Simulation summary

rev-vdW-DF2 predicts that the reaction SiH3CH3* → CH3* + SiH3* on Ni/Si-terminated NiSi(111) precovered with 1.9 dmap per nm² (1.54 nm² cell, dmap: 1-dimethylamino-2-propoxide) (remark: not checked against measurements; an adsorbed state may be short-lived; the layer has a lower arrangement that the search missed) has a ΔEr (each adsorbed species calculated separately) of -1.18 eV. rev-vdW-DF2//r2SCAN+rVV10 gives the etch step *RuCl + *Cl → RuCl2(g) (the Ru is an adatom, and takes Cl from the terrace) on RuAl(110) with a terrace Cl coverage of 4.0 nm⁻² (periodic surface cell, 1.00 nm² in area) (remark: not checked against measurements; its electronic state is in doubt; r2SCAN+rVV10's magnetism here may be an artefact; the open-shell product is less sure) a ΔE to the separated products of 5.09 eV and a desorption energy of the gas-phase product from its most stable adsorbed configuration found of 4.61 eV. RPBE//rev-vdW-DF2 gives the reaction Si2H6* → 2 SiH3* on Rh(111) precovered with 2.5 Me-amd per nm² (1.57 nm² cell, Me-amd: N,N'-dimethylacetamidinate) (remark: not checked against measurements; it may split as it lands; a bond is so stretched that an adsorbate may be little more than its pieces) a ΔEr (each adsorbed species calculated separately) of -3.02 eV. rev-vdW-DF2 gives the reaction Al(C2H5)2Cl* → Al(C2H5)Cl* + C2H5* on Al/Cu-terminated θ-CuAl2(101) (remark: this method puts whole depositions too far uphill) a ΔEr (each adsorbed species calculated separately) of 0.02 eV.